First-principles data

Formula	System	Theory	Total energy per atom referenced to zero strain [meV/atom]	Axial stress under uniaxial loading (tensile positive) [GPa]
2H-AlN	+2.4% uniaxial strain along [11-20]	DFT (PBE)	5.794	7.130